First-principles data

| Formula | Case | Theory | Remark | Result |
|---|---|---|---|---|
| α-cristobalite SiO2(101) with 4.9 single silanols per nm² | band of the O-H stretch of weakly hydrogen-bonded OH bonded to Si (2 modes per cell) at the reacting site before the step O-SiMe3* + [AlMe2(OiPr)]2 → O-Al2Me3(OiPr)2* + SiMe4 (earlier: SiMe3(NMe2) binds at O-H and loses NMe2 as HNMe2), 1.6 nm² cell | DFT-PBEsol | - | average bond length for the stretching mode 0.979 Å |
| amorphous indium gallium zinc oxide with an atomic ratio of In:Ga:Zn = 1:2:1 | O atom (bonded to 2 In and 2 Zn; 3.71 Å from the defect) at interstitial H (charge +1; as a hydroxyl; nearest metals Ga at 2.4 Å, Ga at 2.8 Å, Ga at 2.8 Å, Zn at 2.8 Å and Ga at 2.9 Å) | LAK on r2SCAN geometries | such values missed their lab check; a learned potential made the glass; includes a lasting rearrangement of the glass | nuclear quadrupole coupling constant C_Q of ¹⁷O 2.08 MHz |